formula & system & functional & remark & result \\
\hline
Si(100)-(2×1) surface made up of H–Si–Si–NH2 dimers with all NH2 groups on one side of the row & band of the antisymmetric N-H stretch of NH2 bonded to Si (4 modes per cell) at the reacting site before the step N-H* + HfCl4 → N-HfCl3* + HCl, slab model with a cell area of 1.2 nm² & PBEsol & - & average length of the bonds undergoing the stretching vibration 1.024 Å \\
OH-terminated α-cristobalite SiO2(101) with 4.9 single Si-OH groups per nm² & band of the Hf-Cl stretch of Cl bonded to Hf (one mode per cell) at the reacting site after the step O-HfCl3* + NH3 → O-HfCl2(NH2)* + HCl (earlier: HfCl4 binds at O-H and loses Cl as HCl), slab model with a cell area of 1.6 nm² & r2SCAN+rVV10 & the product may have lower forms & average length of the bonds undergoing the stretching vibration 2.332 Å; Cartesian interatomic force constant along the bond 13.6 eV/Å² \\